Computed values

Within LAK on r2SCAN geometries, an O atom (bonded to 1 In, 1 Ga and 1 Zn; 2.28 Å from the defect) at an O vacancy holding two H (charge +2; as one H on metal and a hydroxyl; the missing O was bonded to 2 Ga and 1 Zn; nearest metals Ga at 1.8 Å, Zn at 1.9 Å, Ga at 2.4 Å, In at 2.8 Å and Zn at 3.6 Å) in amorphous InGaZnO4 generated with a cooling rate of 270 K/ps (remark: such values missed their lab check; a learned potential made the glass; includes a lasting rearrangement of the glass) is found to have a ¹⁷O quadrupolar coupling constant C_Q of -4.24 MHz.
An O atom (bonded to 1 In and 2 Zn; to 2 In and 2 Zn without the defect; 3.15 Å from the defect) at an O vacancy (charge 0; the missing O was bonded to 1 In, 1 Ga and 2 Zn; nearest metals Zn at 1.7 Å, In at 1.7 Å, Ga at 2.0 Å, Zn at 2.4 Å and Zn at 3.5 Å) in amorphous In-Ga-Zn-O (In:Ga:Zn = 2:1:3) was studied in HSE06 on r2SCAN geometries (remark: such values missed their lab check; a learned potential made the glass; it may ionize in a larger cell; includes a lasting rearrangement of the glass), where its ¹⁷O quadrupolar coupling constant C_Q equals 4.31 MHz.
Within HSE06 on r2SCAN geometries, an O atom (bonded to 2 In, 1 Ga and 1 Zn; 3.29 Å from the defect) at an O vacancy holding one H (charge -1; as H on metal; the missing O was bonded to 2 In, 1 Ga and 1 Zn; nearest metals Ga at 1.8 Å, In at 1.9 Å, Zn at 2.6 Å, In at 3.0 Å and Ga at 3.6 Å) in amorphous In-Ga-Zn oxide (In:Ga:Zn = 1:3:2) (remark: such values missed their lab check; a learned potential made the glass; it may ionize in a larger cell; metals trap two of the electrons, and in HSE06 such forms are almost never as stable as charge +1) is found to have a ¹⁷O quadrupolar coupling constant C_Q of -3.25 MHz.
Within r2SCAN meta-GGA, an O atom (bonded to 2 In and 2 Zn; 3.63 Å from the defect) at interstitial H (charge -1; as H on metal; nearest metals In at 1.8 Å, In at 2.1 Å, Zn at 2.3 Å, In at 3.2 Å and In at 3.3 Å) in amorphous In-Ga-Zn-O (In:Ga:Zn = 5:1:3) (remark: such values missed their lab check; a learned potential made the glass; usually not the lowest form at this charge; includes a lasting rearrangement of the glass; the sign means little, as η is near 1) is found to have a ¹⁷O quadrupolar coupling constant C_Q of -2.43 MHz and a η (EFG) of 0.97.
Within r2SCAN meta-GGA, an O atom (bonded to 1 In, 1 Ga and 1 Zn at 1.83 to 2.12 Å) in amorphous In-Ga-Zn oxide (In:Ga:Zn = 4:2:3) (defect-free, quenched sample 3) (remark: such values missed their lab check; a learned potential made the glass) is found to have a ¹⁷O quadrupolar coupling constant C_Q of 4.51 MHz and a η (EFG) of 0.40.
An O atom (bonded to 1 Ga and 2 Zn at 1.82 to 1.95 Å) in amorphous In-Ga-Zn oxide (In:Ga:Zn = 1:1:2) (defect-free, quenched sample 4) was studied in r2SCAN meta-GGA (remark: such values missed their lab check; a learned potential made the glass), where its ¹⁷O quadrupolar coupling constant C_Q equals 4.38 MHz and its η (EFG) equals 0.35.
Within LAK on r2SCAN geometries, an O atom (bonded to 3 In and 1 Zn; 3.42 Å from the defect) at an O vacancy holding one H (charge +1; as H on metal; the missing O was bonded to 4 In; nearest metals In at 2.0 Å, In at 2.3 Å, In at 2.5 Å, In at 2.7 Å and In at 3.6 Å) in amorphous In-Ga-Zn-O (In:Ga:Zn = 2:1:1) (remark: such values missed their lab check; a learned potential made the glass) is found to have a ¹⁷O quadrupolar coupling constant C_Q of -3.85 MHz.